Relaxed structures from a DFT study of interstitial Na near the interface of amorphous Al2O3 on amorphous InGa3Zn2O8

They can include metastable forms and reference structures, such as a clean host or a free molecule. Learned potentials proposed many of the starting structures, and made any amorphous part.

A periodic cell (Al104Ga60In20NaO316Zn40, charge +1), relaxed in HSE06:
541
Lattice="11 11 0 -11 11 0 0 0 25.3497" pbc="T T T"
Ga -2.597 14.752 0.042
Ga -2.638 3.934 0.201
O 7.916 9.338 0.219
O -3.17 9.36 0.221
O -1.319 16.114 0.17
O 0.275 9.996 0.284
In 2.485 14.874 0.291
O 0.363 20.97 0.273
In 2.524 3.9 0.37
Zn -3.726 11.226 0.537
O -5.404 7.17 0.652
Zn 7.551 11.289 0.666
Zn -7.365 11.729 0.662
Zn 3.578 11.734 0.666
O 6.107 7.085 0.946
Ga -1.435 9.147 0.946
Ga -5.438 16.148 0.905
Ga 5.527 16.21 0.944
Ga -1.326 20.14 0.892
O 3.734 5.502 1.021
Ga 3.227 7.299 0.995
Ga 3.517 18.32 0.956
O -2.094 5.503 1.132
O -5.277 14.136 1.149
O 3.683 16.44 1.135
In -0.093 6.205 1.211
O 1.422 7.753 1.183
O 5.82 14.197 1.181
In 0.222 17.231 1.182
O 1.623 18.824 1.197
Na -2.758 17.488 1.518
O -2 2.877 1.581
O 0.365 1.043 1.736
Zn -0.056 2.927 1.663
O 3.277 10.149 1.724
O 0.175 12.18 1.701
O -8.034 13.339 1.657
O 2.972 13.35 1.652
Zn -0.342 14.082 1.683
O -7.644 10.196 1.76
O -2.319 14.298 1.813
Zn -9.486 9.777 1.885
Zn 1.427 9.778 1.868
O 9.014 10.551 2.132
O -2.024 10.526 2.181
O -4.727 11.358 2.194
O 6.301 11.375 2.157
O -1.051 18.755 2.212
O 0.737 4.539 2.344
O -1.139 7.809 2.33
O 0.671 15.564 2.403
O 4.007 7.768 2.618
Ga -4.952 13.098 2.606
Ga 6.05 13.116 2.6
O -7.037 7.848 2.748
O -5.011 5.526 2.78
Zn -2.709 6.432 2.774
O -4.91 16.332 2.776
Ga 5.729 7.212 3.018
O -3.768 8.011 3.094
Ga -0.713 11.414 3.119
Ga 10.304 11.431 3.123
Zn -2.314 3.703 3.253
Ga -5.386 7.292 3.346
O 7.358 8.024 3.279
Ga 3.873 9.984 3.43
Ga -8.178 13.042 3.441
Ga 2.805 13.082 3.428
Zn -2.964 15.114 3.395
Ga -7.119 9.918 3.477
In -3.705 10.014 3.468
In 7.306 10.086 3.462
O 0.392 9.871 3.566
O 0.386 20.871 3.574
O -6.357 13.536 3.844
O 4.655 13.557 3.838
Ga -0.255 19.114 3.844
O 1 6.779 3.889
Ga -0.268 8.105 3.945
O 7.292 13.465 3.913
Zn 4.755 15.592 3.884
O -3.794 13.444 4.018
Zn -6.204 15.577 3.974
O 0.975 17.793 3.972
Ga 1.274 4.872 4.084
O -8.156 11.383 4.137
O 2.842 11.414 4.104
Ga 1.256 15.867 4.105
Zn 2.882 7.165 4.2
O -0.979 1.881 4.272
O -2.306 5.254 4.303
O 5.44 9.862 4.348
Zn 2.843 18.171 4.3
O -5.565 9.788 4.424
O -0.973 12.733 4.377
O 1.78 3.005 4.557
O 1.761 13.997 4.58
O 3.128 5.258 4.656
O 3.103 16.237 4.676
Zn -2.816 18.133 4.724
O -2.533 16.306 4.754
O 3.022 8.945 4.905
O 8.649 10.731 4.944
O 5.259 7.227 4.989
O -8.028 8.954 5.025
O -2.452 10.64 5.013
Zn 1.621 10.338 5.094
Zn -9.399 10.352 5.125
O -5.873 7.228 5.168
Ga -2.682 12.504 5.23
Ga 8.313 12.569 5.199
O -1.238 19.021 5.427
Ga 5.469 13.471 5.549
O -0.94 8.028 5.625
Ga -5.54 13.412 5.56
O 5.902 15.274 5.606
O -5.165 15.22 5.697
O 0.547 4.716 5.83
Zn -0.291 13.883 5.84
O 0.495 15.692 5.829
Zn -0.291 2.937 5.87
Ga 4.684 8.845 5.858
Ga -6.383 8.858 5.99
O 6.652 12.19 6.101
In -3.2 4.994 6.203
O -4.349 12.171 6.186
Zn 4.779 5.96 6.344
Zn 4.794 16.85 6.421
O -2.239 2.875 6.505
In 2.455 3.841 6.514
In 2.43 14.866 6.522
Zn -0.243 6.347 6.599
O -2.208 13.78 6.575
In -3.309 15.745 6.65
In -1.92 9.518 6.719
In 9.181 9.686 6.717
O 0.648 10.284 6.701
O -6.983 13.391 6.742
O 4.042 13.45 6.725
Zn -0.266 17.242 6.709
O 0.514 21.243 6.673
O 4.551 10.435 6.909
O -6.463 10.434 7.022
O 7.137 9.203 7.171
O -3.939 9.137 7.257
Ga 6.303 10.826 7.336
O 0.959 2.445 7.444
Ga -4.689 10.798 7.395
O 1.338 18.051 7.418
O -1.821 5.74 7.462
O 1.342 7.059 7.489
O 0.955 13.495 7.468
O -1.823 16.776 7.62
O -4.754 17.078 7.638
O 3.645 5.101 7.702
O -4.708 5.998 7.668
O 4.252 8.038 7.662
Zn 1.496 11.633 7.74
O 3.608 16.082 7.74
O -6.807 8.043 7.807
Ga 0.876 8.753 7.79
Zn -9.545 11.552 7.816
Ga 0.867 19.721 7.794
O -2.149 11.182 8.131
O 8.912 11.281 8.143
Ga 4.438 12.916 8.43
O -0.898 19.715 8.376
O -0.869 8.821 8.47
Ga -6.553 12.9 8.453
In -2.96 13.115 8.536
In 8.046 13.23 8.492
Ga 3.868 9.768 8.563
Zn 2.878 6.716 8.709
Ga -7.142 9.78 8.696
O 6.128 12.166 8.671
O -3.906 14.98 8.749
Zn 2.88 17.681 8.708
In -4.839 7.803 8.809
In 6.178 7.85 8.764
O 3.153 11.706 8.83
O -4.89 12.117 8.751
O 2.087 9.448 8.94
O -8.993 9.577 8.879
O -7.849 11.732 8.913
Ga -5.658 15.852 8.861
Ga 5.453 15.819 8.964
O -3.871 3.991 9.086
Ga 0.382 2.754 9.214
Zn -2.217 5.146 9.239
Ga 0.361 13.727 9.243
Zn -2.146 16.072 9.367
O -1.338 3.227 9.533
O 5.472 9.715 9.559
O -1.372 14.195 9.572
O -6.5 14.3 9.646
O 4.477 14.284 9.644
O 0.271 0.892 9.724
O -5.54 9.657 9.677
O 0.266 11.857 9.698
Ga -1.39 10.916 9.827
O 1.624 3.95 9.852
O 4.822 6.311 9.934
Ga -1.484 7.896 9.926
Ga 9.59 11.014 9.874
O 1.588 14.951 9.867
Ga -1.528 18.891 9.873
O -6.137 6.278 9.986
O -3.203 7.288 9.97
O -3.246 18.319 9.976
Zn 1.967 11.019 10.336
O -0.905 6.229 10.362
Zn -9.05 11.089 10.404
Zn 6.267 11.262 10.543
O -0.955 17.258 10.468
Zn -4.725 11.201 10.605
O -2.778 12 10.585
O 8.196 12.057 10.594
O 2.082 17.916 10.605
O 2.145 6.902 10.673
Ga 3.093 3.335 10.839
Ga 3.078 14.339 10.835
O -1.211 20.471 10.934
O -1.196 9.454 11.005
In 0.751 5.404 11.214
In 0.736 16.392 11.222
O -8.021 9.79 11.335
O 2.998 9.796 11.364
O 2.442 12.731 11.493
O -8.54 12.749 11.551
In -1.839 2.647 11.687
Ga 4.401 6.37 11.744
In -1.831 13.563 11.732
Zn -3.161 6.329 11.76
Zn -3.176 17.318 11.753
Ga 4.45 17.355 11.791
Ga 2.205 8.288 11.928
Ga 2.199 19.266 11.889
O 3.574 4.654 12.043
O 3.568 15.653 12.045
O -0.019 3.585 12.066
O -5.682 11.992 12.102
O 5.328 12.025 12.066
O -0.026 14.539 12.084
O -2.841 15.43 12.107
O -2.821 4.47 12.154
O -4.922 6.929 12.424
O 6.049 6.911 12.394
Zn 3.696 11.142 12.549
Zn -7.312 11.1 12.584
O -0.695 1.091 12.795
Ga 1.091 1.519 12.831
O -0.689 12.033 12.826
Ga 1.087 12.517 12.795
Ga -1.15 20.075 12.787
Ga -1.134 9.098 12.871
O -2.526 18.852 12.942
O 3.498 7.462 13.002
O -2.497 7.849 12.983
O 0.637 8.33 13.016
O 3.482 18.454 12.988
O 0.618 19.301 12.962
O 0.685 5.658 13.319
O 0.712 16.619 13.304
Ga -4.802 12.835 13.439
Ga 6.201 12.859 13.413
Ga 6.715 8.24 13.527
O -9.031 11.03 13.544
O 1.994 11.054 13.525
Ga -4.252 8.246 13.571
O -2.955 13.088 13.626
O 8.042 13.112 13.619
O -4.994 14.646 13.699
O 5.997 14.663 13.698
Al -3.174 4.099 13.844
Al 0.144 4.076 13.83
Zn 4.138 4.138 13.781
O -4.427 10.037 13.818
O 6.55 10.031 13.784
Al -3.171 15.085 13.821
Zn 4.119 15.13 13.786
Al 0.167 15.047 13.86
O 1.395 13.777 14.034
O 1.358 2.806 14.05
Al 0.731 7.071 14.304
Al 0.732 18.05 14.258
O 9.707 10.031 14.353
O -1.272 10.018 14.459
O -1.461 4.04 14.596
Ga -1.541 11.929 14.598
Ga 9.448 11.961 14.554
O -1.465 15.031 14.586
O -3.495 5.61 14.809
Al 3.765 7.497 14.834
O -3.494 16.6 14.791
Al -7.249 7.505 14.85
O 4.225 5.705 15.031
O 4.212 16.707 15.025
O -5.211 7.614 15.113
O 5.798 7.608 15.101
O -7.605 9.302 15.114
O 3.411 9.303 15.101
O -5.468 12.353 15.145
O 5.54 12.36 15.124
Al -8.978 10.461 15.197
Al 2.048 10.475 15.157
O 2.121 6.817 15.3
O -0.644 7.29 15.348
Al 6.497 10.84 15.318
O 2.098 17.816 15.287
O -0.672 18.273 15.259
Al -4.508 10.836 15.359
O 3.322 3.436 15.516
O 3.323 14.433 15.525
Al -5.114 5.798 15.643
Al -5.103 16.783 15.638
Al -2.208 6.5 15.737
Al -2.211 17.479 15.729
Al 1.492 2.526 15.825
Al 1.515 13.51 15.817
O 0.842 15.291 15.847
Al -1.042 19.989 15.807
O -0.448 1.916 15.866
O 0.851 4.304 15.907
Al 2.56 5.134 15.869
O -2.911 11.371 15.933
O 8.098 11.364 15.901
O -0.421 12.916 15.86
Al 2.544 16.132 15.861
Al -1.01 9 15.967
O 0.725 9.66 16.049
O -8.704 11.968 16.049
O -2.697 8.221 16.105
O 2.337 11.954 16.063
O -2.684 19.217 16.094
O 0.645 20.651 16.057
Al -6.182 13.696 16.181
Al 4.835 13.706 16.171
Al -1.137 3.578 16.379
Al -1.131 14.566 16.378
O -5.237 9.792 16.55
O 5.787 9.802 16.526
O -5.139 15.121 16.501
O 5.86 15.135 16.495
Al 6.637 8.212 16.737
Al 4.12 9.358 16.736
Al -4.364 8.216 16.758
Al -6.903 9.347 16.777
O -1.946 5.192 16.934
O -1.945 16.184 16.938
O -2.839 2.877 16.951
O -6.915 7.626 16.996
O 4.125 7.648 17.023
O -2.82 13.871 16.957
O -4.252 6.377 17.189
O -4.237 17.37 17.179
Al -3.611 4.431 17.361
Al -3.609 15.408 17.367
Al -2.945 12.214 17.497
Al 8.063 12.212 17.465
O 2.67 5.309 17.613
O -8.114 10.19 17.605
O 2.635 16.294 17.606
O 2.98 10.2 17.659
O -6.637 12.925 17.657
O 4.408 12.948 17.665
O 1.618 2.583 17.774
Al 1.224 9.636 17.777
O 1.641 13.583 17.775
Al 1.139 20.609 17.808
Al -8.275 12.018 17.909
Al 2.783 12.034 17.918
O -0.706 9.139 18.108
Al 2.926 17.966 18.14
O -0.599 3.487 18.2
Al 2.951 6.982 18.151
O 1.497 7.97 18.24
O -0.573 14.489 18.204
Al 1.291 4.348 18.335
O -4.373 11.629 18.349
O 6.639 11.615 18.334
O 1.481 18.949 18.265
O -0.692 20.116 18.257
Al 1.279 15.346 18.374
Al 0.003 1.825 18.542
O -4.052 8.53 18.484
O 6.932 8.535 18.464
O -1.508 11.848 18.466
O 9.441 11.829 18.502
O 0.23 5.74 18.613
O -10.034 11.238 18.582
O 1.019 11.23 18.599
Al 0.044 12.829 18.557
O 0.211 16.744 18.615
Al -3.637 6.836 18.939
Al -3.664 17.835 18.933
Al -1.431 5.072 18.954
Al -0.144 7.453 18.959
Al -1.434 16.071 18.958
Al -0.165 18.445 19.02
O -3.383 4.791 19.082
O -1.893 6.875 19.081
O -3.407 15.741 19.097
O -1.928 17.85 19.11
Al -5.813 12.528 19.194
Al 5.242 12.562 19.207
Al -1.411 10.293 19.338
Al -4.54 10.024 19.431
Al 6.486 10.071 19.37
Al 9.547 10.273 19.392
O -6.245 9.346 19.533
O 4.858 9.355 19.714
O -7.565 11.918 19.658
O 3.513 11.942 19.67
O 3.597 17.777 19.74
O 3.56 6.816 19.78
O 2.005 4.26 20.064
O -4.916 6.448 20.107
O 6.055 6.431 20.092
O 6.086 13.913 20.11
O 1.967 15.273 20.098
O 0.562 1.931 20.249
O -2.911 10.169 20.196
O -5.04 13.883 20.161
O 8.041 10.046 20.253
O 0.596 12.93 20.272
Al -9.918 11.185 20.474
Al 1.126 11.173 20.484
Al -4.793 15.677 20.505
Al 6.255 15.704 20.511
Al -6.001 7.847 20.552
O -8.845 9.742 20.577
O 2.243 9.752 20.624
Al -7.15 10.435 20.643
O -5.279 11.406 20.589
O 5.816 11.474 20.635
O -1.125 4.722 20.69
O 0.286 7.528 20.678
Al 5.016 7.825 20.666
Al 3.911 10.503 20.697
O -1.121 15.71 20.703
O 0.26 18.459 20.742
Al 3.026 5.524 20.826
O -0.429 10.357 20.768
Al 3.075 16.499 20.809
O -0.481 21.395 20.814
Al 1.407 3.058 21.235
Al 1.399 14.067 21.31
O -4.643 8.721 21.417
O 4.493 15.583 21.358
O 4.47 4.681 21.455
Al 0.13 5.859 21.532
Al 1.825 8.165 21.544
Al -4.392 12.699 21.471
Al 6.676 12.834 21.46
Al 1.821 19.158 21.526
Al 0.229 16.761 21.597
O 6.354 8.512 21.715
O -2.703 13.237 21.733
O -7.281 8.27 21.821
O 1.882 6.267 21.928
O 3.702 8.132 21.929
Al 7.716 9.521 21.916
Al -3.278 9.654 21.851
Al -2.146 14.986 21.928
O 1.984 17.303 21.914
O -3.704 4.855 22.018
O 8.356 13.316 21.971
O -3.73 15.858 22.004
Al -2.036 4.171 22.13
O 2.819 13.447 22.228
O -8.206 13.472 22.225
O -9.889 11.441 22.274
O 1.137 11.42 22.274
O 0.518 4.002 22.389
O -7.006 10.945 22.468
O 4.017 10.915 22.525
O 0.596 15.068 22.465
Al -0.273 10.239 22.588
Al -6.762 14.389 22.635
Al 4.252 14.388 22.639
Al -0.257 21.2 22.6
O -1.816 9.121 22.71
O -1.766 20.031 22.712
O -1.078 6.086 22.796
O -3.855 11.154 22.775
O -5.277 13.448 22.84
O 5.736 13.439 22.831
O 7.215 11.045 22.885
O 0.899 8.867 23.039
Al -8.415 11.854 23.018
O -0.879 16.983 22.974
O 0.955 19.874 23.034
Al 2.59 11.861 23.053
O -5.881 6.415 23.328
Al -4.326 5.763 23.412
Al -6.697 7.913 23.418
Al -2.31 12.625 23.407
Al -4.269 16.773 23.437
Al -1.664 7.53 23.523
Al 4.301 7.944 23.536
Al -5.53 10.786 23.45
Al 8.529 12.321 23.454
Al 5.486 10.805 23.552
O -1.74 14.448 23.619
Al -1.54 18.468 23.562
O 5.21 6.494 23.718
O -0.937 11.569 23.833
O -1.669 3.805 23.927
O 10.049 11.484 23.883
O -3.332 7.124 23.985
O -3.218 18.084 24.03
Al 0.089 4.03 24.053
O -5.498 9.129 24.058
Al -0.135 15.431 24.116
O 5.46 9.156 24.241
O -6.877 14.471 24.398
O 4.149 14.489 24.394
O -7.978 8.053 24.611
O 2.935 8.057 24.662
O -8.796 11.639 24.687
O 2.109 11.769 24.71
Al -5.231 13.572 24.729
Al 5.783 13.601 24.749
O -4.301 4.591 24.803
Al 1.071 8.474 24.782
O -4.242 15.566 24.808
Al 1.217 19.452 24.77
O -5.72 11.805 24.901
O 5.179 11.878 24.91
O -3.361 12.942 24.863
O 7.601 12.905 24.851
O 1.236 16.341 24.91
O 0.98 5.201 25.015
O -0.692 7.785 24.993
Al -4.347 8.173 25.014
Al 6.711 8.158 25.01
O -0.564 18.802 24.991
O 0.582 2.654 25.06
O 0.394 13.851 25.115
Al 0.483 0.81 25.213
Al 0.388 11.979 25.21
